First-principles data

At the r2SCAN meta-GGA level, Cu2InGaS4(101) in I-4, tetragonal (top layer S, then In, S and Ga and, on the other side, top layer Cu, then S) shows a mean E_surf of 0.55 J/m² and a mean direction-averaged surface stress (tensile positive) of -0.1 N/m.

According to r2SCAN+rVV10 with HSE06 band edges, a sulfur vacancy (V_S) in tetradymite (Bi2Te2S) (in the growth regime where the defect forms most readily) (remark: further charges may be stable) has an E_form at the VBM (q = +2) of 0.10 eV, an E_form at the VBM (q = +1) of 0.76 eV and an E_form at the VBM (q = 0) of 1.42 eV.

According to HSE06 hybrid DFT, the (20-1) face of Dy2O2(SO4) (dysprosium oxysulfate) in C2/c, monoclinic (top layer 2 O, then O, from the bulk band edges) (remark: 4f levels left out) has an ionization potential (IP) of 7.82 eV.

At the HSE06 hybrid DFT level, the (211) surface of Mg4P6ON12 in I-43m (ending in half a plane of N over 2 P, from the bulk band edges) shows an electron affinity of 2.42 eV.

At the r2SCAN with HSE06 band edges level, a boron vacancy (V_B) in LiGeBO4 in I-4, tetragonal (remark: further charges may be stable) shows an unpaired electron number in the q = +3 state of 0.00, an unpaired electron number in the q = +1 state of 0.00, an unpaired electron number in the q = 0 state of 1, an unpaired electron number in the q = -2 state of 1 and an unpaired electron number in the q = -3 state of 0.00.

At the r2SCAN meta-GGA level, the (010) surface of BaSn2O3 in C2/c (ending in 2 Sn over 2 O) shows a surface energy of 0.76 J/m².

At the DD-RSH-CAM level, calcium-site lithium (Li_Ca) in rock-salt calcium selenide (remark: further charges may be stable) shows a trap level E_t − E_v (+1/-1) of 0.36 eV and a trap depth E_c − E_t (+1/-1) of 3.24 eV.

According to r2SCAN with HSE06 band edges, Co on Be's site in Be5Te3Se2 in I-4m2 (site 4e at 0 0 0.2, in the growth that favours it most) (remark: further charges may be stable) has an E_form at the VBM (q = +2) of 1.34 eV, an E_form at the VBM (q = +1) of 0.70 eV, an E_form at the VBM (q = 0) of 0.51 eV, an E_form at the VBM (q = -1) of 2.29 eV and an E_form at the VBM (q = -2) of 5.70 eV.

At the r2SCAN meta-GGA level, the (10-11) surface of GdScO3 in P63/mmc (ending in half a plane of Gd over 2 O) shows a μ_loc (topmost Gd atoms) of 6.75 Bohr magnetons.

According to r2SCAN+rVV10, TlCrTe2(10-11) in P-3m1, trigonal (top layer a half-occupied layer of Tl, then Te) has a μ_loc (topmost Cr atoms) of 3.33 Bohr magnetons.

At the r2SCAN with HSE06 band edges level, interstitial Ag in anatase TiO2 in I41/amd (remark: further charges may be stable) shows a ZPL position for hole capture by a center of charge +1 of 1.95 eV, a relaxation energy for hole capture in charge state +1 of 0.90 eV, an average phonon energy for hole capture in charge state +1 of 62 meV, a S (Huang–Rhys, lower bound) for h⁺ capture at q = +1 of 14.6, a classical barrier height E_b for nonradiative h⁺ capture at q = +1 of 0.30 eV and a luminescence band maximum for radiative capture of a hole by the defect with charge +1 of 1.05 eV.

According to r2SCAN meta-GGA, SrIr2P2(0001) in P3_221, trigonal (top layer a half-occupied layer of Ir, then P) has an electron work function of 3.89 eV.

At the HSE06 hybrid DFT level, a complex of a substitutional magnesium impurity and a substitutional arsenic impurity (Mg_C–As_C) in C (carbon) in Fd-3m, cubic shows a trap level E_t − E_v (+1/0) of 2.38 eV, a trap depth E_c − E_t (+1/0) of 2.92 eV, a trap level E_t − E_v (0/-1) of 3.24 eV and a trap depth E_c − E_t (0/-1) of 2.06 eV.

At the r2SCAN+rVV10 level, SbSiTe3 in R-3, rhombohedral shows an E_exf per unit area of 16.9 meV Å⁻², an energy of exfoliation of 76 meV per atom and a single-layer ionization energy (IE) of 5.12 eV.

According to r2SCAN+rVV10 with HSE06 band edges, arsenic-site tin (Sn_As) in Ba3Si2As4 in C2/c, monoclinic (8f (0.25, 0.2, 0.29), growth conditions giving the lowest defect formation energy) (remark: further charges may be stable) has a midgap formation energy of 1.48 eV.

Experiment gives NiSi (Pnma) a work function of 4.7 eV. According to r2SCAN meta-GGA, B20 nickel monosilicide(111) in P2_13, cubic (top layer Si, then 3 Ni) has an electron work function of 5.16 eV.